- Al1 Ga1 S3 (space group R3m): vdW-DF2 average electron effective mass 0.30 m₀